We ran rSCAN on tetragonal ZrHfSr2O6 [I4/m] (remark: doubtful: it includes the strain energy of another functional's geometry) and found that its formation energy from the elements is -3.69 eV per atom.
When V_As^{0} in tetragonal Al2AsP [P-4m2] (32-atom cell, chemical potentials of the pure elements) is calculated with PBE, the defect formation energy is 3.76 eV.
We ran PBE0@PBE on the (110) cubic SnKCsCl6 surface [F-43m] (14.9 Å thick film) and found that its CBM depth below vacuum is 3.90 eV.
We ran PBE on Al_Si (site 1 of 2) in tetragonal GeSi5N8 [I-4] (1 out of 10) and found that its lattice constant a is 6.575 Å, its lattice constant c is 6.609 Å, its average bond length at the dopant site (4 nearest neighbors) is 1.869 Å and its atomic volume change ΔΩ/Ω_0 is 1.560 %.